Calculated properties

zinc-blende SiGe, vacancy on the Si sublattice, an ordered alloy, charge +1, spin 1/2, about C3v symmetry, nucleus: Ge with 3 Si at 2.40 to 2.42 Å, 3.78 Å from the atom with the most spin, mean of 3 alike by PBEsol on HSE06 geometries (remark: sensitive to the k-mesh; rough, as it's sensitive to the k-mesh; the isotropic part lacks core polarization) -> isotropic hyperfine coupling A_iso of the ⁷³Ge nucleus -17.3 MHz, ⁷³Ge axial hyperfine parameter b (defined by A∥ = a + 2b) -1.62 MHz
germanium-I, F–vacancy defect pair (F(i)–V(Ge)), at the measured lattice, charge -2, spin 1/2, about C1 symmetry, nucleus: Ge with 3 Ge at 2.46 to 2.52 Å and 1 F at 2.60 Å, with the most spin by DD-PBE0 on HSE06 geometries (remark: probably depends on the cell's size; sensitive to the k-mesh; the isotropic part lacks core polarization) -> isotropic hyperfine coupling A_iso of the ⁷³Ge nucleus -183 MHz, ⁷³Ge axial hyperfine parameter b (defined by A∥ = a + 2b) -7.41 MHz
alpha-quartz germania in P3_121, no. 152, vacancy on the O sublattice, charge +1, spin 1/2, about C1 symmetry, nucleus: Ge with 4 O at 1.70 to 1.92 Å, part of the defect, 4.39 Å from the atom with the most spin by DD-PBE0 on HSE06 geometries (remark: this charge is never the stable one; the isotropic part lacks core polarization) -> isotropic hyperfine coupling A_iso of the ⁷³Ge nucleus 0.02 MHz, ⁷³Ge axial hyperfine parameter b (defined by A∥ = a + 2b) -0.04 MHz